Calculated properties

| Formula | Case | Functional | Remark | ν̃_harm [cm^-1] | Harmonic frequency with H replaced by D [cm^-1] |
|---|---|---|---|---|---|
| α-cristobalite SiO2(101) surface with 4.9 single silanol groups per nm² | band of the Si-O stretch of OH bonded to In and Si (one mode per cell) at the reacting site after the step O-SiMe3* + InMe3 → O-InMe2* + SiMe4 (earlier: SiMe3(NMe2) binds at O-H and loses NMe2 as HNMe2), in-plane cell area of 1.6 nm² | r²SCAN+rVV10 | such values missed their lab check in r2SCAN+rVV10; the product may have lower forms | 859 | 859 |